DFT results

## amorphous InGaZnO4 (a-InGaZnO4), O atom (bonded to 3 Ga; 2.86 Å from the defect) at interstitial H (charge -1; as H on metal; nearest metals Zn at 1.7 Å, Ga at 1.7 Å, Zn at 2.7 Å, Ga at 3.2 Å and Ga at 3.2 Å)
DFT-r2SCAN results
remark: not checked against measurements; a learned potential made the glass; usually not the lowest form at this charge; without the cell's charged background, about 0.2 eV higher per unit of positive charge; with the core hole its sign may differ
O 1s binding energy shift without final-state effects, relative to the O average in the defect-free film: 0.04 eV
initial-state O 1s core-level shift (CLS) from the same atom's binding energy in the pristine structure: -0.41 eV